Calculated properties

| Compound | Symmetry | Functional | Remark | ΔE_mix vs. P2/c GdSbO4 and P2/c MnSbO4 [meV/atom] |
|---|---|---|---|---|
| GdMnSb2O8 | P2 | optB86b-vdW+U+SOC | doubtful: it includes the strain energy of another functional's geometry | 62.41 |